{"formula": "AlN", "case": "Li-vacancy pair (Li_{Al}–V_{N}), in its lowest form at each charge", "xc": "DD-r²SCAN", "remark": "not checked against measurements", "trace of the relaxation volume tensor for q = -1, EF at the VBM [Å3]": 0.7, "relaxation volume in charge state -1 with the Fermi level at the conduction band minimum [Å3]": -6.3, "linear strain dependence of the formation energy under in-plane biaxial tension on (001), defect charge -1, Fermi level pinned at the valence band edge [meV/%]": -149, "strain sensitivity of the defect formation energy under [100] uniaxial tensile stress, signed minimum over orientations (q = -1, Fermi level at VBM) [meV/%]": -62, "strain coefficient of the formation energy (tension positive) for uniaxial loading along [100] with free lateral relaxation, most positive over orientations, charge -1, Fermi level at EV [meV/%]": -36}
{"formula": "Si", "case": "Sc at an interstitial site, in its lowest form at each charge", "xc": "HSE06", "remark": "the spin is unsure", "trace of the relaxation volume tensor for q = +1, EF at the VBM [Å3]": 13.6, "relaxation volume in charge state +1 with the Fermi level at the conduction band minimum [Å3]": 10.8, "linear strain dependence of the formation energy under in-plane biaxial tension on (001), defect charge +1, Fermi level pinned at the valence band edge [meV/%]": -105, "strain sensitivity of the defect formation energy under [110] uniaxial tensile stress, signed minimum over orientations (q = +1, Fermi level at VBM) [meV/%]": -55, "strain coefficient of the formation energy (tension positive) for uniaxial loading along [110] with free lateral relaxation, most positive over orientations, charge +1, Fermi level at EV [meV/%]": -43}
{"formula": "Ru", "sg": "P6₃/mmc, #194", "case": "Cl at an interstitial site", "xc": "r2SCAN", "relaxation volume V_rel calculated with a supercell of 216 lattice sites [Å3]": 19.7, "distance from the point-defect atom to the closest ruthenium atom [Å]": 2.11, "Q_Bader(Cl), defect atom [e]": -0.64}
{"formula": "zinc-blende Si₀.₅Ge₀.₅", "sg": "F4̄3m, #216", "case": "Si monovacancy, an ordered alloy, in its lowest form at each charge", "xc": "r2SCAN", "remark": "not checked against measurements", "trace of the relaxation volume tensor for q = +1, EF at the VBM [Å3]": -7.9, "relaxation volume in charge state +1 with the Fermi level at the conduction band minimum [Å3]": -10.7, "minimum dE_f/dε over defect orientations for biaxial tensile strain in the (001) plane, q = +1, EF at the VBM [meV/%]": 23, "maximum dE_f/dε over defect orientations for biaxial tensile strain in the (001) plane, q = +1, EF at the VBM [meV/%]": 69, "strain sensitivity of the defect formation energy under [110] uniaxial tensile stress, signed minimum over orientations (q = +1, Fermi level at VBM) [meV/%]": -24, "strain coefficient of the formation energy (tension positive) for uniaxial loading along [110] with free lateral relaxation, most positive over orientations, charge +1, Fermi level at EV [meV/%]": 46}